First-principles data

| crystal | symmetry | method | result |
|---|---|---|---|
| NbCoRu | P63/mmc | r2SCAN | absolute value of the nuclear quadrupole coupling constant of cobalt 64.7 MHz; highest Co NQR frequency 13.9 MHz |
| MgCo2Si | P4/mmm | r2SCAN | absolute value of the nuclear quadrupole coupling constant of cobalt 9.12 MHz; highest Co NQR frequency 1.95 MHz; principal component of the electric field gradient at the silicon site -1.91 ×10²¹ V/m²; electric field gradient asymmetry η at the silicon nucleus 0.00 |
| MgScHfS4 | Imma | r2SCAN | absolute value of the nuclear quadrupole coupling constant of scandium 2.21 MHz; highest Sc NQR frequency 0.430 MHz; principal component of the electric field gradient at the hafnium site -3.40 ×10²¹ V/m²; electric field gradient asymmetry η at the hafnium nucleus 0.47; absolute value of the nuclear quadrupole coupling constant of hafnium 277 MHz; highest Hf NQR frequency 58.0 MHz |
| LaIrAs2 | R-3m | r2SCAN | absolute value of the nuclear quadrupole coupling constant of arsenic 14.1 MHz; highest As NQR frequency 7.03 MHz |